Calculations on AuAg8In2Sb (space group Amm2) (+1.6% biaxial strain in the (001) plane, other dimensions held) with GGA-PBE yield a nearest-neighbor distance averaged over all atoms of 2.930 Å, a min. Sb–1NN distance of 2.927 Å and a longest Sb–neighbour distance in the first coordination sphere of 3.312 Å.

Calculations on magnesium zirconate (space group P4mm) with LDA (remark: doubtful) yield a nearest-neighbor distance averaged over all atoms of 2.004 Å, an a of 3.923 Å and an average Zr-site bond length (5 nearest neighbors) of 2.019 Å.

With LDA, we obtain for an atomically thin sheet of hafnium diselenide (+2.4% in-plane uniaxial strain perpendicular to the shortest lattice vector, other dimensions fixed) a nearest-neighbor distance averaged over all atoms of 2.639 Å, a height difference Δz between the highest and lowest atoms of 3.081 Å, a min. Se–1NN distance of 2.639 Å and a longest Se–neighbour distance in the first coordination sphere of 2.655 Å.

With LDA, we obtain for Nb₂TaCN₂ (space group C2) ((100) biaxial strain, ε∥ = +3.6%, ε⊥ = 0) a nearest-neighbor distance averaged over all atoms of 2.226 Å, a min. N–1NN distance of 2.220 Å and a longest N–neighbour distance in the first coordination sphere of 2.309 Å.

Calculations on Ta₂Li₁₆N₈O (space group R3̄) ((0001) biaxial strain, ε∥ = +1.5%, ε⊥ = 0) with GGA-PBE yield a nearest-neighbor distance averaged over all atoms of 2.027 Å, a min. O–1NN distance of 1.952 Å and a longest O–neighbour distance in the first coordination sphere of 2.074 Å.

With GGA-PBEsol, we obtain for ZnPbSe₂ (space group R3̄m) (using the PbCdSe₂ cell parameters) a nearest-neighbor distance averaged over all atoms of 2.861 Å and an average Zn-site bond length (6 nearest neighbors) of 2.779 Å.

Calculations on ordered Ti₀.₅Zr₀.₅S₂ (space group P6̄m2) (using the TiMoS₄ cell parameters) with PBE+D3(BJ) yield a nearest-neighbor distance averaged over all atoms of 2.448 Å and an average Zr-site bond length (6 nearest neighbors) of 2.494 Å.

Calculations on a sheet of ZnSn3O4 with GGA-PBE yield a nearest-neighbor distance averaged over all atoms of 2.114 Å, a height difference Δz between the highest and lowest atoms of 2.402 Å, an a of 4.055 Å, a b of 7.438 Å and an average Zn-site bond length (4 nearest neighbors) of 2.025 Å.

With rev-vdW-DF2, we obtain for ReMoTe₄ (space group C2/m) (under uniaxial strain of +2.4% in the [010] direction, other dimensions fixed) a nearest-neighbor distance averaged over all atoms of 2.707 Å, a min. Re–1NN distance of 2.666 Å and a longest Re–neighbour distance in the first coordination sphere of 3.090 Å.

Calculations on FeP2 (space group Pnnm) (on the lattice of FeAs2) with GGA-PBE yield a nearest-neighbor distance averaged over all atoms of 2.389 Å and an average P-site bond length (4 nearest neighbors) of 2.398 Å.

Calculations on AlGa₃PSb₃ (space group Cm) ([100], [010] shear strain component = +1.2%) with GGA-PBE yield a nearest-neighbor distance averaged over all atoms of 2.538 Å, a min. Al–1NN distance of 2.416 Å and a longest Al–neighbour distance in the first coordination sphere of 2.704 Å.

With GGA-PBEsol, we obtain for BeZn3Te4 (space group P3m1) (+3.6% shear strain between [1-100] and [0001]) a nearest-neighbor distance averaged over all atoms of 2.549 Å, a min. Be–1NN distance of 2.444 Å and a longest Be–neighbour distance in the first coordination sphere of 2.538 Å.